At the HSE06 level, RbCa3ZnPAs2 [Pmm2] shows a mean atomic volume of 31.6 Å3/atom. At the r2SCAN level, SnInYSrO₆ [No. 146] (remark: doubtful) shows a directionally averaged hole effective mass (harmonic mean) of 2.595 m_0. At the HSE06 level, MnPbF₆ [No. 148] (cell parameters taken from PbReF₆) (remark: doubtful) shows a calculated Eg of 4.29 eV. At the r2SCAN level, CuRu₂Nb₃ [No. 123] shows a mean density of states in a window of roughly ±0.2 eV centred on EF of 0.914 states/eV per atom, a direction-averaged ωp of 4.778 eV, an in-plane Drude plasma frequency of 5.007 eV, a ħω_p,c of 4.286 eV, a direction-averaged resistivity scaling figure of merit (ρ0λ) of 8.822 10⁻¹⁶ Ω m² and a ρλ figure of merit for basal-plane transport of 7.996 10⁻¹⁶ Ω m². At the MS-PBEl level, Ag₂ZnMg₃ [No. 123] shows a mean atomic volume of 18.1 Å3/atom. At the r2SCAN level, SnSi₂Ge₃ [No. 8] (-2% equibiaxial strain in (001)) shows a calculated Eg of 0.31 eV. At the PET-OMat-S (machine-learned potential) level, RbVOBr2Cl2 [C2] (remark: doubtful: it relaxed to a cell whose proportions differ from the given one's by over 8%) shows a transverse wave speed cT in a polycrystalline solid of 1.051 km s⁻¹ and a Debye temperature from elastic constants of 107.8 K. According to PET-OMat-S (machine-learned potential), Zn₂Cd₂MgS₅ [No. 44] (+1% equibiaxial strain in (001)) has a ΔE vs. the undeformed cell of 0.897 meV/atom and an average in-plane stress (tensile positive) of 0.621 GPa. At the MACE-MPA-0 (machine-learned potential) level, Mg3ZrAg4 [P4/mmm] shows a mean atomic volume of 19.4 Å3/atom. At the HSE06+D3 level, InSe (indium(II) selenide) [No. 12] (uniaxial strain ∥ [001]: -1.5%) shows a calculated Eg of 1.88 eV. As measured, unstrained InSe (phase not stated) has a band gap of 1.3 eV (298 K, direct, bulk). According to r²SCANh+SOC, La2Zr2O5S2 [I4/mmm] (at 6 GPa) has a calculated Eg of 3.12 eV. According to r2SCAN, InK₅O₂S [No. 123] has a wavenumber of the lowest-lying optical phonon at the Brillouin zone centre (negative if imaginary) of -159.2 cm-1. At the MACE-MPA-0 (machine-learned potential) level, FeCoNi2 [P4/mmm] (-1% biaxial strain in the (001) plane) shows a wavenumber of the lowest-lying optical phonon at the Brillouin zone centre (negative if imaginary) of 181.1 cm-1. At the HSE06 level, GaAlIn₂Te₄ [No. 121] shows a mean density of states in a window of roughly ±0.2 eV centred on EF of 0.116 states/eV per atom. According to PBEsol, CrTi₂ [No. 63] ((001) plane strained biaxially by -1.5%, remaining dimensions unchanged) (remark: without LO-TO splitting) has a highest optical phonon frequency at Γ of 281 cm-1. At the rVV10 level, OsNO₂F₆ [No. 65] (at a pressure of 6 GPa) (remark: doubtful: differences from other cells or methods may come from unequal k-meshes, smearings or other settings) shows a maximum site-projected spin moment of 1.601 μB. According to rMS-RPBEl, Al₃Cu₂PtZr₃ [No. 189] has a mean density of states in a window of roughly ±0.2 eV centred on EF of 0.497 states/eV per atom. According to r2SCAN, La₄Se₅S [No. 6] has a wavenumber of the lowest-lying optical phonon at the Brillouin zone centre (negative if imaginary) of 55.00 cm-1. At the PBE0 level, Bi₂MgSrRb₂ [No. 115] shows an elastic stiffness constant C33 of 27.54 GPa, an elastic stiffness constant C44 of 6.89 GPa, a ν_VRH of 0.268, an isotropic aggregate VP of 2.558 km s⁻¹, a transverse wave speed cT in a polycrystalline solid of 1.441 km s⁻¹ and a Debye temperature from elastic constants of 137.7 K. At the HSE06+D3(BJ) level, PtSn₂S₃Se₃ [No. 156] (uniaxial strain ∥ [0001]: +1.2%) shows a mean atomic volume of 21.7 Å3/atom. At the HSE06 level, Rh₆TaW [No. 187] shows a calculated Eg of 0.00 eV. According to vdW-DF-C09, Hf3SnSe6Te2 [P2/m] has a mean density of states in a window of roughly ±0.4 eV centred on EF of 0.227 states/eV per atom. According to PBEsol, IrRuSc₂ [No. 123] has a K0 of 172 GPa. According to r²SCAN+D3(BJ), SrTeSO₆ [No. 146] has a calculated Eg of 3.08 eV.